amorphous SiO$_{2}$ surface with 4.1 OH groups per square nanometer, reaction O-H* + O-Pd(acac)* → (O)2Pd* + Hacac (later ligand exchange; following O-H* + Pd(acac)2 → O-Pd(acac)* + Hacac; the grafted Pd is bonded to one O and one OH of the surface), cell area 1.45 nm² / r2SCAN+rVV10 (remark: one patch of a glass that a learned potential made) / outward dipole change Δμ per cell (TS − initial surface) 0.14 e Å
Si(100)(2×1) with two H atoms per dimer (one on each Si), etch step (*Si)2SiI2 + HI(g) → (*Si)SiI3 + *SiH (HI breaking the Si-Si back bond; once the site has reacted with 1 HI), cell area 1.18 nm² / r2SCAN+rVV10 / dipole change Δμ per cell along the outward surface normal (TS minus starting surface) -0.31 e Å / Hirshfeld charge at the saddle point on the I atom taking part in the reaction -0.21 e / Hirshfeld charge at the saddle point on the H atom taking part in the reaction -0.06 e / outward supercell dipole with surface-bound products minus that of the starting surface -0.10 e Å
Si0.5Ge0.5(100)-(2×1), with one H on each dimer atom, etch step (*Ge)(*Si)(*SiH)GeF + HF(g) → (*Si)(*SiH)GeF2 + *GeH (HF breaking the Ge-Ge back bond), at the Ge that starts bonded to F at 1.77, Si at 2.40, Si at 2.47 and Ge at 2.44 Å, whose 2.44 Å bond breaks, 1.22 nm² cell / r2SCAN+rVV10 (remark: one random arrangement of the alloy) / dipole change Δμ per cell along the outward surface normal (TS minus starting surface) -0.05 e Å / Hirshfeld charge at the saddle point on the F atom taking part in the reaction -0.14 e / Hirshfeld charge at the saddle point on the H atom taking part in the reaction 0.05 e / outward supercell dipole with surface-bound products minus that of the starting surface -0.16 e Å